Computed values

At the RPBE level, diffusion of tungsten in bulk iridium (remark: the same calculation in r2SCAN missed its lab check) shows a ΔE$_{sub}$ of W relative to the most stable W state there of 0.00 eV and an energy of the W–vacancy pair on the Ir lattice sites above the W ground-state configuration there of 1.50 eV.
At the RPBE level, diffusion of tungsten in bulk copper (remark: the same calculation in r2SCAN missed its lab check) shows a ΔE$_{sub}$ of W relative to the most stable W state there of 0.00 eV and an energy of the W–vacancy pair on the Cu lattice sites above the W ground-state configuration there of 0.97 eV.